DFT results

## bare Mo(110), pentakis(dimethylamido)tantalum adsorbed, 1.12 nm² cell
r2SCAN+rVV10 results
remark: the adsorbed molecule has a nearly broken bond
shortest distance from the molecule's Ta to the surface's Mo: 2.87 Å
shortest distance from the molecule's N to the surface's Mo: 2.19 Å
shortest distance from the molecule's C to the surface's Mo: 2.60 Å
elongation of the molecule's most stretched Ta-N bond on adsorption: 23 %
net Bader charge of the adsorbed molecule: -0.99 e